DFT results

HSE predicts that 2-MnP4 (P-1) (-2% biaxial strain in the (010) plane) (remark: without LO-TO splitting) has a highest zone-center phonon frequency of 591 cm⁻¹.